{"formula": "Ni15CrSi8O32", "sg": "C2/m", "xc": "r²SCAN+U", "mass density [g/cm³]": 5.27}
{"formula": "κ-alumina", "xc": "r2SCAN meta-GGA", "mass density [g/cm³]": 3.77, "decomposition energy (negative if stable) [meV atom⁻¹]": 25, "atomization energy per atom [eV per atom]": 6.42, "expt.": "density = 3.72 g/cm³ (κ); Al2O3 (phase not stated): cohesive energy = 3076 kJ/mol, or 6.3761 eV per atom (298 K, enthalpy of atomisation at 298.15 K)"}
{"formula": "tetragonal CaO (calcium oxide)", "sg": "#123", "xc": "r2SCAN meta-GGA", "mass density [g/cm³]": 3.18, "decomposition energy (negative if stable) [meV atom⁻¹]": 83, "atomization energy per atom [eV per atom]": 5.60, "expt.": "CaO (Fm-3m): cohesive energy = 258 kcal/mol (298 K); CaO (lime, Fm-3m): density = 3.346 g/cm³ (single crystal, 298 K)"}
{"formula": "hexagonal titanium ruthenium telluride Ti6RuTe2", "sg": "#189", "xc": "r2SCAN meta-GGA", "mass density [g/cm³]": 6.66, "decomposition energy (negative if stable) [meV atom⁻¹]": 110, "atomization energy per atom [eV per atom]": 4.80, "total DOS at the Fermi energy [per eV per atom]": 0.85}
{"formula": "Sr2PaN3", "sg": "C2/m", "xc": "r2SCAN meta-GGA", "mass density [g/cm³]": 7.15, "decomposition energy (negative if stable) [meV atom⁻¹]": -109, "atomization energy per atom [eV per atom]": 5.55}
{"formula": "orthorhombic nickel titanium fluoride NiTiF8", "sg": "#18", "case": "without spin polarization", "xc": "r²SCAN+rVV10", "mass density [g/cm³]": 3.77, "atomization energy per atom [eV per atom]": 4.30}
{"formula": "orthorhombic antiperovskite Sr3SiO", "xc": "r²SCAN+rVV10", "mass density [g/cm³]": 4.03, "decomposition energy (negative if stable) [meV atom⁻¹]": -24, "atomization energy per atom [eV per atom]": 4.23}
{"formula": "monoclinic yttrium tantalum oxide YTa3O9", "sg": "#11", "xc": "r2SCAN meta-GGA", "mass density [g/cm³]": 8.01, "decomposition energy (negative if stable) [meV atom⁻¹]": 1, "atomization energy per atom [eV per atom]": 7.43}